With LAK with a full core hole on r2SCAN geometries, we obtain for an O atom (of a hydroxyl; neighbours Zn at 2.03 Å (which has 4 O), In at 2.19 Å (5 O), Zn at 2.42 Å (5 O); H at 0.977 Å; 0.98 Å from the defect) at interstitial H (charge +1; as a hydroxyl; nearest metals Ga at 2.3 Å, Zn at 2.5 Å, Zn at 2.5 Å, In at 2.6 Å and Zn at 2.7 Å) in amorphous InGaZnO4 (1 eV broadening, energy scale calibrated to ZnO's measured peak) (remark: such values missed their lab check; a learned potential made the glass) an oxygen K-edge photoabsorption onset (defined by σ reaching 0.25 Mb) of 533.32 eV, a centroid energy of the O K-edge absorption spectrum between 528 and 548 eV of 539.06 eV, an oxygen K-edge absorption peak energy (1st of 2 peaks) of 536.0 eV and an O K-edge photoabsorption peak location (no. 2 of 2) of 538.5 eV.